Computed values

Cu2HgTiSe2Te2 in No. 42 was studied in LDA, where its calculated band gap equals 0.00 eV.
Within HISS, ZrZnSi in No. 187 is found to have a calculated band gap of 0.00 eV.